[r²SCAN on PBEsol geometries] TiSi2 in Cmcm, randomly distributed O interstitials, N_defects/N_sites = 12.1/100 (remark: the interstitials may not be on their most stable site; a cell changed shape, which a film might not allow): ΔE per interstitial, starting instead from the site a later DFT search found = 0.05 eV